Computed values

At the DFT-LDA level, Al-doped polar orthorhombic ZrO2 (Pca2₁) with Al on 6.25% of cation sites and charge-compensating vacancies on 1.56% of O sites (epitaxially strained to the (001) plane of the polar phase at 0% biaxial strain, in its own lowest-energy orientation, single Zr30Al2O63 SQS) (remark: not checked against measurements) shows a total energy relative to the ferroelectric orthorhombic (Pca2_1) film of 0.0 meV per formula unit. According to LAK on r2SCAN geometries, a Ga atom (bonded to 4 O; 3.53 Å from the defect) at interstitial H (charge -1; as H on metal; nearest metals Zn at 1.7 Å, In at 1.9 Å, Zn at 3.2 Å, Ga at 3.3 Å and Ga at 3.3 Å) in amorphous In-Ga-Zn-O (In:Ga:Zn = 1:1:2) (remark: such values missed their lab check; a learned potential made the glass; usually not the lowest form at this charge) has a ⁷¹Ga C_Q of -12.9 MHz. At the transition-state theory on rev-vdW-DF2//r2SCAN+rVV10 level, HfCl4 adsorbed on a full inhibitor layer of butyltrihydroxysilane (bound by Si(nBu)(OH)3 + NH2* → SiC4H11O3* + NH3; 3.4 per nm²) on amorphous Si3N4 with surface densities of 4.3 NH2 and 4.3 NH per nm² (slab cell with a surface area of 1.16 nm²) (remark: not checked against measurements; it binds more strongly between the inhibitors; one patch of a glass that a learned potential made; rates may be too high at low temperature; the slab has a lower form; with estimated vibrations) shows a kB T² d ln k_des/dT for molecular desorption at 250 °C of 0.72 eV, a lg(k_des/s⁻¹), molecular desorption, T = 150 °C of 10.2, a lg(k_des/s⁻¹), molecular desorption, T = 250 °C of 11.9 and a lg(k_des/s⁻¹), molecular desorption, T = 350 °C of 13.0. At the ωB97M-V/SMD//B3LYP-D4 with no outer waters level, the neutral complex [Ni(CH2N5)2(H2O)4] in water (octahedral, triplet, ligand bound by 2 ring N; ligand, in any protonation state: 5-aminotetrazolate) shows an IAO net charge q(Ni) of 1.35 e, a mean intrinsic atomic orbital charge per 5-aminotetrazolate ligand of -0.79 e, a mean IAO charge of the aqua ligands of 0.06 e, a q_IAO(most positive H) of 0.431 e and a Ni spin population of 1.75. According to ωB97M-V//ωB97X-D3(BJ), the gas-phase dissociation RhH(CO)4⁺ → RhH(CO)3⁺ + CO (remark: not checked against measurements; far from the other functionals) has a ΔE of dissociation at 0 K of 0.94 eV. At the r²SCAN level, the point defect As_{i} in diamond cubic silicon (net charge +1 e) (remark: such values missed their lab check; one k-point can split like atoms by about 0.3 eV; the frozen core may make Si's shifts 10 to 20% too large) shows an initial-state chemical shift of the Si 2p binding energy with respect to the defect-free host, averaged over 2 atoms located 3.6 Å from the center of the defect of 0.30 eV, an initial-state chemical shift of the Si 2p binding energy with respect to the defect-free host, averaged over 2 atoms located 3.8 Å from the center of the defect of 0.25 eV, a Si 2p binding energy shift from the defect-free crystal in the initial-state approximation, for one atom 4.0 Å from the defect centre (lower value of 2 site types at this distance) of 0.27 eV, an initial-state Si 2p core-level shift (CLS, binding-energy scale) from pristine bulk for one atom in the shell 4.0 Å from the defect center, higher in value of the shell's 2 site classes of 0.50 eV, an initial-state chemical shift of the Si 2p binding energy with respect to the defect-free host, averaged over 2 atoms located 4.1 Å from the center of the defect of 0.42 eV and an initial-state chemical shift of the silicon 2p binding energy for one atom 4.8 Å from the centre of the defect, referenced to the perfect lattice of 0.43 eV. At the PBE0-D3(BJ) level, gaseous ZnEt2(PMe3) shows a distance from the central Zn to the ligand C atom of 1.973 Å, a distance from the central Zn to the ligand P atom of 2.696 Å, an intrinsic atomic orbital (IAO) charge of the central Zn atom of 1.19 e and a Bader charge of the central Zn atom of 0.79 e. According to LDA + Landauer transport, Mn at the Σ5 (210)[001] symmetric tilt grain boundary in fcc Cu (substituting for Cu, 7.0 solute atoms per nm²) (remark: the same calculation in r2SCAN missed its lab check on pure metals' clean boundaries; what a magnetic solute adds depends strongly on the functional; may not be converged) has a RA_doped − RA_clean of 0.225 fΩ m², a Sharvin-corrected specific resistance of 0.361 fΩ m², an average probability of electron reflection of 29.5 % and an area-normalized Landauer conductance of 0.8175 ×10¹⁵ S/m².